Simulation summary

[GGA-PBEsol] AuAg₂ [No. 194], at 6 GPa: atomic volume = 16.4 A^3/atom